1. Si-Si bond cleavage in Si(OH)3-SiH3 (a cluster model of silicon) by HF2⁻ in aqueous solution, 2 further explicit waters, etchant at 1 mol/L, associative path: ωB97M-V/SMD//B3LYP-D4 (remark: this method missed its lab check; the change with temperature is unreliable) Gibbs energy barrier at 80 °C (largest rise from the reactants or any minimum reached first) 58.2 kJ/mol, log10 of the Eyring rate per bond in s⁻¹ (80 °C, 1 mol/L of etchant) 4.3
2. a free-standing (101) film of 8 cation layers cut from polar orthorhombic (Pca21) Hf0.5Zr0.5O2, polar axis c, Hf and Zr in alternate planes, at +1.5% biaxial strain, bare: r2SCAN+rVV10 (remark: not checked against measurements; it may have no barrier to the lower form; only metastable) effective coordination number in cation layer 1 (counted from the polarization's positive face) 5.0, effective coordination number in cation layer 2 (counted from the polarization's positive face) 6.6, effective coordination number in cation layer 3 (counted from the polarization's positive face) 6.6, effective coordination number in cation layer 4 (counted from the polarization's positive face) 6.5, effective coordination number in cation layer 5 (counted from the polarization's positive face) 6.4, effective coordination number in cation layer 6 (counted from the polarization's positive face) 6.4
3. aluminum antimonide (AlSb), point defect H(Sb): DFT-HSE06 (remark: a further charge may be stable) highest stable charge 2 e, lowest stable charge -2 e
4. aluminum- and gadolinium-doped Pca2_1 HfO2 with the two dopants on 3.12% and 3.12% of the cation sites respectively and 1.56% of the O sites vacant for charge compensation, stress-free, one quasi-random Hf30AlGdO63 cell, uniform polarization reversal through the tetragonal structure: DFT-r2SCAN (remark: not checked against measurements; the tetragonal structure is distorted) switching barrier 53.0 meV per formula unit, energy of the reversed state relative to the start, with the dopants left in place 10.6 meV per formula unit, spontaneous polarization (half the charge switched along c) 45.8 μC/cm²
5. Si(100)-(2×1):H,OH in which every dimer carries one OH and one H and every OH sits on the same side of the row, etch step (*Si)2(*SiH)Si(OH) + HBr(g) → (*Si)2SiBr(OH) + *SiH2 (HBr breaking the Si-Si dimer bond), 1.18 nm² cell: ωB97M-V//r2SCAN+rVV10 with a CCSD(T) cluster correction (remark: r2SCAN+rVV10 missed its lab check on barriers) activation barrier (from the adsorbed state) 1.18 eV, transition-state energy (relative to the separated reactants) 0.80 eV, reverse barrier 1.89 eV
6. reaction Ti(CH3NCH2)* → Ti* + CH3NCH2* on Si-terminated C54-TiSi2(111): rev-vdW-DF2 (remark: this method puts whole depositions too far uphill) reaction energy (each species adsorbed separately) 0.10 eV
7. substrate-free 1L 2H-MoS2 with one Ni adatom: dielectric-dependent range-separated hybrid r2SCAN (remark: such values missed their lab check) transition level above valence band (+1/0) 0.70 eV, transition level below conduction band (+1/0) 2.05 eV, transition level relative to the vacuum level (+1/0) -5.96 eV
8. a single N adatom on bare tetragonal W2N(001), of the β-Mo2N type: transition-state theory on RPBE with rev-vdW-DF2's prefactor (remark: the same calculation in r2SCAN+rVV10 missed its lab check on barriers; the adatom is metastable, as it's lower once it enters or rearranges the surface; the surface is metastable, as it has a lower form) rate per path of hopping in the easiest direction (25 °C) 4000 s⁻¹, rate per path of hopping in the easiest direction (100 °C) 320000 s⁻¹, rate per path of hopping in the easiest direction (250 °C) 4.8e+07 s⁻¹, rate per path of hopping in the easiest direction (400 °C) 7.7e+08 s⁻¹
9. gaseous Mg(vinyl)2: PBE0-D3(BJ) dipole moment 0.21 D, HOMO energy -6.78 eV, calculated HOMO-LUMO gap 6.12 eV, zero-point energy 214.3 kJ/mol, standard entropy at 298 K 361 J/(mol K), harmonic wavenumber of the strongest infrared band 638 cm-1
10. the third transition state in the aqueous cleavage of the Si-O bond of Si(OH)F2-OSiH3 (a cluster model of SiO2) by F⁻, 6 further explicit waters, etchant at 1 mol/L, associative path; at this point: H transfer: B3LYP-D4/C-PCM Si-O distance (bond to the leaving group) 1.769 Å, magnitude of the imaginary frequency 82 cm-1
11. aluminum arsenide (AlAs), point defect Mg(i), charge +2, no free-carrier scattering, 1e20 defects/cm³: PBEsol (partly with r2SCAN force constants) + T-matrix and Boltzmann transport (remark: the same calculation in r2SCAN missed its lab check on dopants that give free carriers; the defect's scattering is probably a little low) mean phonon-defect scattering rate from the force-constant change alone (0.5 THz) 0.0074 ns⁻¹, mean phonon-defect scattering rate from the force-constant change alone (1 THz) 0.17 ns⁻¹, mean phonon-defect scattering rate from the force-constant change alone (1.5 THz) 1.3 ns⁻¹, mean phonon-defect scattering rate from the force-constant change alone (2 THz) 13 ns⁻¹, mean phonon-defect scattering rate from the force-constant change alone (3 THz) 90 ns⁻¹, mean phonon-defect scattering rate from the force-constant change alone (4 THz) 130 ns⁻¹
12. Ta(NH2)2⁺ + NH2⁻ channel in the electron-impact ion-pair dissociation of gas-phase Ta(NH2)3: r2SCAN-D4//ωB97X-D3(BJ) (remark: not checked against measurements; a ground state's spin is unsure) thermochemical threshold energy at 0 K 9.83 eV
13. dissociation of adsorbed SiF2N(CH3)2 into adsorbed N(CH3)2 and SiF2 on the Si-terminated Mo3Si(110) surface: RPBE//rev-vdW-DF2 activation barrier from the adsorbed reactant 0.87 eV
14. the aqueous equilibrium [VO2F2]⁻ + H2O ⇌ [VO2F2(OH)]²⁻ + H⁺: r2SCAN-D4/SMD//B3LYP-D4 with 12 explicit outer waters (remark: the same calculation in ωB97M-V/SMD missed its lab check; the method's mean absolute error on like measurements is 2.6 log units) pKa at 25 °C 5.1
15. gaseous SOCl⁻, triplet, anion of: chlorooxosulfur: ωB97M-V//ωB97X-D3(BJ) (remark: a ground state's spin is unsure) electronic energy of the singlet relative to the triplet 0.00 eV
16. wurtzite AlN with B on 4.17% of the cation sites and Gd on 4.17% of the cation sites, stress-free, one quasi-random Al44B2Gd2N48 cell, single domain: DFT-HSE06 (remark: the same calculation in r2SCAN+rVV10 missed its lab check) piezoelectric constant d33 5.7 pm/V, piezoelectric constant d31 -2.4 pm/V, piezoelectric constant d15 -2.9 pm/V, piezoelectric constant d33,f of a clamped film (along c) 4.19 pm/V
17. Rh in Fm-3m, under a constant hydrostatic tension of 2 GPa, in tension along [100], other stresses relaxed, stress and strain counted from the hydrostatic state: DFT-r2SCAN (remark: run without spin, though a magnetic state lies lower at the highest stress) stiffness of the softest long-wavelength acoustic wave (at 10% tensile strain) 77.1 GPa
18. neutral Ne atom interacting with a neutral Y atom in vacuum, lowest electronic state found, relative to the separate atoms: scalar-relativistic Hartree-Fock (remark: not checked against measurements) interaction energy (0.5 Å apart) 822.4 eV, interaction energy (0.6 Å apart) 475.6 eV, interaction energy (0.7 Å apart) 274.8 eV, interaction energy (0.8 Å apart) 165.0 eV, interaction energy (0.9 Å apart) 104.2 eV, interaction energy (1 Å apart) 68.98 eV
19. unsupported GaN(100) film (NaCl structure, Fm-3m, 8 cation layers), bare: r2SCAN+rVV10 (remark: not checked against measurements) mean bond length in cation layer 1 (counted from the surface, mean of both faces) 2.100 Å, mean bond length in cation layer 2 (counted from the surface, mean of both faces) 2.110 Å, mean bond length in cation layer 3 (counted from the surface, mean of both faces) 2.107 Å, mean bond length in cation layer 4 (counted from the surface, mean of both faces) 2.108 Å
20. gas-phase ion-pair formation e⁻ + Sn(allyl)Me3 → Sn(allyl)Me2⁺ + CH3⁻ + e⁻: r2SCAN-D4//ωB97X-D3(BJ) (remark: not checked against measurements) thermochemical threshold energy at 0 K 8.92 eV
21. excess Mg atom in non-crystalline Al3O3N, Fermi level at mid-gap: PBEsol on r2SCAN geometries (remark: not checked against measurements; a learned potential made the glass) most stable charge state 2 e
22. H atom transfer from adsorbed CH2NH to the Si-terminated NbSi2(10-12) surface, leaving CH2N*: harmonic transition-state theory on r2SCAN+rVV10//rev-vdW-DF2 (remark: the same calculation in rev-vdW-DF2 missed its lab check on barriers; the surface itself rearranges) log10 of the forward rate constant in s⁻¹ (200 °C) 4.5, log10 of the forward rate constant in s⁻¹ (300 °C) 6.0, log10 of the forward rate constant in s⁻¹ (400 °C) 7.1, log10 of the backward rate constant in s⁻¹ (300 °C, per site at unit coverages) 1.3, log10 of the reaction probability per collision from the gas (300 °C) 0.0
23. (2×2)-O/Ru(0001) with 1/4 ML of O at hcp sites, reaction Ru(dmbd)(CO)3 → Ru(dmbd)(CO)2* + CO* (dissociative adsorption; dmbd = 2,3-dimethylbutadiene), 1.01 nm² cell: transition-state theory on rev-vdW-DF2//r2SCAN+rVV10 (remark: r2SCAN+rVV10 missed its lab check on barriers) log10 of the rate constant of crossing the barrier in s⁻¹ (from the adsorbed state, 100 °C) 5.0, log10 of the rate constant of crossing the barrier in s⁻¹ (from the adsorbed state, 200 °C) 6.9, log10 of the rate constant of crossing the barrier in s⁻¹ (from the adsorbed state, 300 °C) 8.1, log10 of the rate constant of crossing the barrier in s⁻¹ (from the adsorbed state, 400 °C) 8.9
24. Mo(110) with 0.9 F per nm² on its terrace, etch step *Mo + *F → MoF(g) (the Mo is an adatom, and takes F from the terrace), 1.12 nm² cell: RPBE//r2SCAN+rVV10 (remark: not checked against measurements; the open-shell product is less sure) reaction energy (to the separated products) 4.35 eV, desorption energy of the gaseous product 4.29 eV, desorption energy of the gaseous product (from its lowest adsorbed form found) 4.77 eV